Computed values

[r2SCAN meta-GGA] BaCo₄S₄ [Cmmm]: volume per atom = 20.1 Å3/atom
[r²SCAN+rVV10] AgHgSCl [Pbam]: volume per atom = 24.1 Å3/atom